Compound  System  Method  Remark  Result
a free-standing (001) film of 12 cation layers cut from polar orthorhombic (Pca21) HfO2  polar axis c, with 1 × (F⁻ added on the positive face and O replaced by F on the negative face) per 26 Å² cell  LDA on r2SCAN+rVV10 geometries  not checked against measurements; rough, as the bare film leaves this phase  ΔE per added surface charge pair vs. the bare slab (HF consumed, H2O released, ΔE < 0 is favorable) -2.629 eV
a free-standing (001) film of 2 cation layers cut from polar orthorhombic (Pca21) ZrO2  polar axis c, with 2 H2O taken up on each face and 1 × (H⁺ taken off on the positive face and H⁺ added on the negative face) per 27 Å² cell  PBEsol on r2SCAN+rVV10 geometries  not checked against measurements; rough, as the bare film leaves this phase  cumulative H2O adsorption energy per cell on the initially bare film (negative if energetically favoured) -5.120 eV
isolated slab with 8 metal-atom layers built from bulk ferroelectric Pca21 Hf0.5Zr0.5O2 in the (011) orientation  polar along c, Hf and Zr ordered in alternate layers, after adsorption of 1 NH3 on each face of the 37 Å² cell  LDA on r2SCAN+rVV10 geometries  not checked against measurements; includes the effect of the field from its faces' net charge; it may have no barrier to the lower form; rough, as the bare film leaves this phase; only metastable  total-energy change on adsorption per NH3 added to the pristine slab (negative if stabilizing) -0.723 eV